DFT results

compound & symmetry & case & theory & remark & highest zone-center phonon [cm⁻¹] \\
\hline
Ca$_2$PbBr$_6$ & No. 12 & -1.2% biaxial strain in the (001) plane & HSE06+D3(BJ) & without LO-TO splitting & 238 \\